We ran Stillinger-Weber (force field) on ordered Hg0.5Zn0.5Te (P3m1, trigonal) (uniaxially strained by +1% along [0001]) and found that its E(ε) − E(0) is 0.487 meV atom⁻¹ and its uniaxial stress σ (positive in tension) is 0.509 GPa.
We ran PET-OMat-S (machine-learned potential) on Ga5AlP3As3 (Cm, monoclinic) (uniaxially strained by +1% along [100]) and found that its E(ε) − E(0) is 0.582 meV atom⁻¹ and its uniaxial stress σ (positive in tension) is 0.850 GPa.
We ran PET-OMat-S+D3(BJ) (machine-learned potential) on GaAlSb2 (P3m1) (+1.5% uniaxial strain along [1-100], other dimensions held) and found that its E(ε) − E(0) is 1.897 meV atom⁻¹ and its uniaxial stress σ (positive in tension) is 1.380 GPa.
We ran PET-OMat-S (machine-learned potential) on Fe4PtNi3 (P4/mmm, tetragonal) (+6.75% shear deformation between [001] and [110]) and found that its E(ε) − E(0) is 20.30 meV atom⁻¹ and its shearing stress (τ) is 8.004 GPa.
We ran DFT (PBE) on MgCd2STe2 (Imm2, orthorhombic) ((100)-plane biaxial strain: +1%) and found that its E(ε) − E(0) is 1.050 meV atom⁻¹ and its average in-plane stress (tensile positive) is 0.627 GPa.
When InAuAl2P4 (Pmm2, orthorhombic) (uniaxially strained by -0.8% along [010]) is calculated with MACE-MPA-0 (machine-learned potential), the E(ε) − E(0) is 0.324 meV atom⁻¹ and the uniaxial stress σ (positive in tension) is -0.591 GPa.
We ran DFT (PBEsol) on SnGeSTe (R3m) (-1.2% biaxial strain in the (0001) plane) and found that its E(ε) − E(0) is 2.199 meV atom⁻¹ and its average in-plane stress (tensile positive) is -1.122 GPa.
When BiSb3Te6 (R3m, rhombohedral) (uniaxially strained by +1.2% along [1-100]) is calculated with PET-MAD-S 1.6+D3(BJ) (machine-learned potential), the E(ε) − E(0) is 0.560 meV atom⁻¹ and the uniaxial stress σ (positive in tension) is 0.468 GPa.
We ran PBE+D3(BJ) on CdI2-type SnSe2 (uniaxially strained by +2% along [1-100]) and found that its E(ε) − E(0) is 2.722 meV atom⁻¹ and its uniaxial stress σ (positive in tension) is 1.685 GPa.
We ran CHGNet 0.3.0 (machine-learned potential) on a 2D sheet of Ti3SnSe8 (ε_biax = -2% in plane) and found that its E(ε) − E(0) is 1.974 meV atom⁻¹ and its average in-plane stress σ2D (+ tensile, − compressive) is -0.439 N/m.
When rutile MgF2 (P4_2/mnm, tetragonal) (uniaxially strained by +0.8% along [110]) is calculated with PET-OMAD-S (machine-learned potential), the E(ε) − E(0) is 0.406 meV atom⁻¹ and the uniaxial stress σ (positive in tension) is 1.455 GPa.
We ran DFT (PBE) on LaRu3Si2 (P6/mmm, hexagonal) ((0001)-plane biaxial strain: -2.4%) and found that its E(ε) − E(0) is 13.96 meV atom⁻¹ and its average in-plane stress (tensile positive) is -5.135 GPa.
When C (R-3m) (+1% biaxial strain in the (0001) plane) is calculated with DFT-LDA, the E(ε) − E(0) is 6.708 meV atom⁻¹ and the average in-plane stress (tensile positive) is 12.03 GPa.
When 6H-SiC (P6_3mc, hexagonal) ((0001)-plane biaxial strain: -1%) is calculated with PET-OMat-S+D3(BJ) (machine-learned potential), the E(ε) − E(0) is 3.974 meV atom⁻¹ and the average in-plane stress (tensile positive) is -6.309 GPa.
When MgZnSi2O6 (Cm) (+1% uniaxial strain along [010]) is calculated with rigid-ion Morse (force field), the E(ε) − E(0) is 0.920 meV atom⁻¹ and the uniaxial stress σ (positive in tension) is 2.915 GPa.
We ran DFT (PBE) on Al2SiO5 (Pnnm) (-2.25% biaxial strain in the (001) plane) (remark: doubtful) and found that its E(ε) − E(0) is 9.987 meV atom⁻¹.
We ran r2SCAN meta-GGA on Yb2SO (P4/mmm, tetragonal) ((001)-plane biaxial strain: -2%) and found that its E(ε) − E(0) is 10.96 meV atom⁻¹ and its average in-plane stress (tensile positive) is -5.231 GPa.
When Pt7NiGe4Si4 (Pm, monoclinic) ((001)-plane biaxial strain: +0.5%) is calculated with SevenNet-l3i5 (machine-learned potential), the E(ε) − E(0) is 0.286 meV atom⁻¹ and the average in-plane stress (tensile positive) is 0.584 GPa.
When ordered Ta0.25Nb0.75P (C2, monoclinic) (+2% [100] uniaxial strain, lateral dimensions fixed) is calculated with DFT (PBEsol), the E(ε) − E(0) is 8.192 meV atom⁻¹ and the uniaxial stress σ (positive in tension) is 8.579 GPa.
We ran Tersoff (force field) on 4H-Ge (P63/mmc) (+2.25% shear strain between [1-100] and [0001]) and found that its E(ε) − E(0) is 1.913 meV atom⁻¹ and its shearing stress (τ) is 1.202 GPa.
We ran DFT-LDA on ordered GaSe0.25S0.75 (P3m1, trigonal) ((0001)-plane biaxial strain: -0.8%) and found that its E(ε) − E(0) is 1.420 meV atom⁻¹ and its average in-plane stress (tensile positive) is -1.164 GPa.
When Ni3Au3Sn2 (R-3m, rhombohedral) (under biaxial strain of +1.5% in the (11-20) plane, other dimensions fixed) is calculated with PET-OMat-S (machine-learned potential), the E(ε) − E(0) is 5.162 meV atom⁻¹ and the average in-plane stress (tensile positive) is 3.206 GPa.
We ran DFT (PBE) on Ba2AgSi3 (Fddd, orthorhombic) (uniaxially strained by +2.4% along [001]) and found that its E(ε) − E(0) is 3.445 meV atom⁻¹ and its uniaxial stress σ (positive in tension) is 1.728 GPa.
We ran DFT (PBEsol) on Al2O3 (Pna21) (+2% biaxial strain in the (001) plane, other dimensions held) and found that its E(ε) − E(0) is 11.31 meV atom⁻¹ and its average in-plane stress (tensile positive) is 9.600 GPa.
When a sheet of HfZrSe4 (+2% biaxial strain in its plane) is calculated with PET-MAD-S 1.6 (machine-learned potential), the E(ε) − E(0) is 7.972 meV atom⁻¹ and the average in-plane stress σ2D (+ tensile, − compressive) is 1.473 N/m.
When Cs6CoZnCl10 (I-42m, tetragonal) (uniaxially strained by -0.8% along [110]) is calculated with PET-OMat-S (machine-learned potential), the E(ε) − E(0) is 0.095 meV atom⁻¹ and the uniaxial stress σ (positive in tension) is -0.108 GPa.
When Ge3Si (P-6m2) (-2% uniaxial strain along [0001]) is calculated with GFN1-xTB (tight binding), the E(ε) − E(0) is 3.745 meV atom⁻¹ and the uniaxial stress σ (positive in tension) is -2.489 GPa.
When Mg3Zn4O7 (R3m) (+2% biaxial strain in the (11-20) plane) is calculated with rigid-ion Morse (force field), the E(ε) − E(0) is 6.282 meV atom⁻¹ and the average in-plane stress (tensile positive) is 4.279 GPa.
When BaTiO3 (Amm2, orthorhombic) ((001)-plane biaxial strain: +2.4%) is calculated with DFT (PBEsol), the E(ε) − E(0) is 14.44 meV atom⁻¹ and the average in-plane stress (tensile positive) is 7.400 GPa.
We ran EAM (force field) on 4H-Au (uniaxially strained by -1.5% along [0001]) and found that its E(ε) − E(0) is 1.481 meV atom⁻¹ and its uniaxial stress σ (positive in tension) is -1.850 GPa.
When CuIn2Sn2 (C2/c, monoclinic) (under biaxial strain of +1% in the (100) plane, other dimensions fixed) is calculated with DFT (PBEsol) (remark: doubtful), the E(ε) − E(0) is 1.723 meV atom⁻¹.
We ran PET-OMat-S+D3(BJ) (machine-learned potential) on Li2NbAsO6 (R3, rhombohedral) (uniaxially strained by +1.5% along [0001]) and found that its E(ε) − E(0) is 0.696 meV atom⁻¹ and its uniaxial stress σ (positive in tension) is 1.549 GPa.